## TaPd₅ (Cmmm), (010) surface
DFT (r2SCAN) results
surface energy σ: 1.4 J/m²

## InGa₇As₈ (F4̄3m)
HSE06 with spin-orbit coupling where it matters, at 300 K results
m*_DOS,h (HSE06): 0.64 m0

## YCuSb₂ (P4/nmm), (001) surface
RPA, on RPBE's structures results
ΔE_ads of CO at the RPA level: -0.50 eV

## Mg3Pd3Au2 (Pmmm), (001) surface
DFT (r2SCAN) results
surface energy σ: 1.2 J/m²